Density: theory against experiment

### grattarolaite (Fe3O3(PO4)) (R3m)
| source | value | notes |
|---|---|---|
| HSE06 | 4.05 g/cm³ | calculated |
| PBE | 3.97 g/cm³ | calculated |
| r²SCAN | 4.07 g/cm³ | calculated |
| lab | 4.06 g/cm³ | single crystal, 298 K, X-ray diffraction |

### C15 UIr2
| source | value | notes |
|---|---|---|
| PBEsol | 20.15 g/cm³ | calculated |
| PBE | 19.39 g/cm³ | calculated |
| r²SCAN | 19.38 g/cm³ | calculated |
| lab | 19.62 g/cm³ | MgCu2 type (C15), 293 K, X-ray powder diffraction |

### Suzuki-type Li6VCl8
| source | value | notes |
|---|---|---|
| r²SCAN+U | 2.31 g/cm³ | calculated |
| r²SCAN | 2.32 g/cm³ | calculated |
| PBE | 2.27 g/cm³ | calculated |
| lab | 2.28 g/cm³ | powder |

### TlPbPS4 (Pnma)
| source | value | notes |
|---|---|---|
| r²SCAN+rVV10 | 5.42 g/cm³ | calculated |
| lab | 5.405 g/cm³ | orthorhombic, X-ray density |